First-principles data

| Crystal | Symmetry | System | Theory | Remark | Lattice thermal conductivity in its best direction at 600 K by the Boltzmann equation in r2SCAN [W/(m K)] | Mean lattice thermal conductivity with one isotope of each element at 600 K by the Boltzmann equation in r2SCAN [W/(m K)] | Lattice thermal conductivity along a at 600 K by the Boltzmann equation in r2SCAN [W/(m K)] | Lattice thermal conductivity along b at 600 K by the Boltzmann equation in r2SCAN [W/(m K)] | Lattice thermal conductivity along c at 600 K by the Boltzmann equation in r2SCAN [W/(m K)] |
|---|---|---|---|---|---|---|---|---|---|
| Fe3Co2NiSi2 | P-4m2 | temperature: 600 | r2SCAN | without scattering by electrons or spins; metallic, and in good metals electrons carry most of the heat; the lattice part leaves out scattering by electrons, so may be too high | 5.52 | 5.51 | 5.45 | 5.45 | 5.52 |